Calculated properties

Pt5Bi2 (C2/c)
functional: r2SCAN
energy of formation: -0.10 eV per atom